DFT results

The reaction Si-N + NH3 → Si-NH2 + H-N of one molecule with one Si-N bond in amorphous SiCN:H with a hydrogen content of 39 at.% (simulation cell Si36N22C28H54) (one typical site, r(Si–N) = 1.72 Å, CN of attacked Si = 2 N + 2 C, CN of leaving N = 3 Si, θ(Si–N–Si) = 113°, 121° from the reacting bond) was studied in r2SCAN+rVV10 (remark: this method missed its lab check on reaction energies; the glass is a bond-switching model; other bonds change too; the attacked bond doesn't fully break), where its reaction free energy (25 °C, 1 bar of each gas) equals 2.01 eV, its reaction free energy (400 °C, 1 bar of each gas) equals 2.65 eV and its reaction free energy (900 °C, 1 bar of each gas) equals 3.45 eV.
The reaction Si-O + HF → Si-F + H-O of one molecule with one Si-O bond in p-OSG (SiCOH) with 2 CH3 per 3 Si (cell composition Si27C18O45H54) (for one 1.62 Å Si–O bond selected for low transition-state energy, attacked Si coordinated by 3 O and 1 C, leaving O by 2 Si, Si–O–Si angle 136°) was studied in r2SCAN+rVV10 (remark: this method missed its lab check on reaction energies; the glass is a bond-switching model), where its reaction free energy (25 °C, 1 bar of each gas) equals 0.25 eV, its reaction free energy (400 °C, 1 bar of each gas) equals 0.79 eV and its reaction free energy (900 °C, 1 bar of each gas) equals 1.48 eV.
Within r2SCAN+rVV10, the reaction Si-Si + HCl → Si-Cl + H-Si of one molecule with one Si-Si bond in Si40C44H60 model of a-SiC:H at 42 at% H (one typical site, d(Si–Si) = 2.39 Å, attacked Si coordination 1 H + 2 C + 1 Si, leaving Si coordination 2 C + 2 Si, angles to the bond at the leaving atom 95°, 115°, 130°) (remark: this method missed its lab check on reaction energies; the glass is a bond-switching model) is found to have a reaction free energy (25 °C, 1 bar of each gas) of 0.87 eV, a reaction free energy (400 °C, 1 bar of each gas) of 1.47 eV and a reaction free energy (900 °C, 1 bar of each gas) of 2.26 eV.
Within r2SCAN+rVV10, the reaction Si-O + NH3 → Si-NH2 + H-O of one molecule with one Si-O bond in 7 at.% F-doped silica glass (SiOF) modeled as Si36F8O68 (scission of a representative 1.62 Å bond, with 4 O around the attacked silicon and 2 Si subtending 141° at the leaving oxygen) (remark: this method missed its lab check on reaction energies; the glass is a bond-switching model) is found to have a reaction free energy (25 °C, 1 bar of each gas) of 1.24 eV, a reaction free energy (400 °C, 1 bar of each gas) of 1.84 eV and a reaction free energy (900 °C, 1 bar of each gas) of 2.60 eV.
The reaction P=O + NH3 → P(NH2)-OH of one molecule with one P=O bond in B- and P-doped silica glass with B:P:Si = 3:2:14 (simulated as Si28B6P4O75) (at one 1.45 Å bond picked for a low transition state, with the attacked P bonded to O at 1.45, O at 1.56, O at 1.57 and O at 1.58 Å, and the double bond's O to P at 1.45 Å, the 2nd of 2 such) was studied in r2SCAN+rVV10 (remark: this method missed its lab check on reaction energies; the glass is a bond-switching model), where its reaction free energy (25 °C, 1 bar of each gas) equals 0.90 eV, its reaction free energy (400 °C, 1 bar of each gas) equals 1.50 eV and its reaction free energy (900 °C, 1 bar of each gas) equals 2.26 eV.
The reaction B-N + NH3 → B-NH2 + H-N of one molecule with one B-N bond in non-crystalline SiBCN with 8 atom % H (represented by Si28B24N54C8H10) (at one 1.48 Å bond selected for its low-energy transition state, attacked B coordinated to 2 N and 1 C, leaving N to 2 B and 1 Si at 102° and 112° to that bond) was studied in r2SCAN+rVV10 (remark: this method missed its lab check on reaction energies; the glass is a bond-switching model; other bonds change too; this glass's gap and easiest reactions may be those of defects; the molecule falls apart with next to no barrier), where its reaction free energy (25 °C, 1 bar of each gas) equals -0.66 eV, its reaction free energy (400 °C, 1 bar of each gas) equals -0.04 eV and its reaction free energy (900 °C, 1 bar of each gas) equals 0.74 eV.
The reaction Si-H + HF → Si-F + H2 of one molecule with one Si-H bond in a-SiN:H with 20 at.% H (Si44N62H26 model) (one representative site, reacting bond 1.47 Å, attacked Si coordinated by H (1.47 Å) and 3 N (1.72, 1.75, 1.85 Å), leaving H by 1 Si) was studied in r2SCAN+rVV10 (remark: this method missed its lab check on reaction energies; the glass is a bond-switching model), where its Δ_rG at 25 °C and gas partial pressures of 1 bar each, with the by-product released as a gas equals -1.45 eV, its Δ_rG at 400 °C and gas partial pressures of 1 bar each, with the by-product released as a gas equals -1.37 eV and its Δ_rG at 900 °C and gas partial pressures of 1 bar each, with the by-product released as a gas equals -1.29 eV.
Within r2SCAN+rVV10, the reaction Si-C + HF → Si-F + H-C of one molecule with one Si-C bond in amorphous SiCN:H with a hydrogen content of 21 at.% (simulation cell Si46N32C26H28) (one bond chosen as representative, 1.91 Å long, coordination 2 N + 2 C at the attacked Si and 1 H + 3 Si at the leaving C, angles to the bond at that C 97°, 112°, 127°) (remark: this method missed its lab check on reaction energies; the glass is a bond-switching model; this glass's gap and easiest reactions may be those of defects) is found to have a reaction free energy (25 °C, 1 bar of each gas) of 0.99 eV, a reaction free energy (400 °C, 1 bar of each gas) of 1.60 eV and a reaction free energy (900 °C, 1 bar of each gas) of 2.38 eV.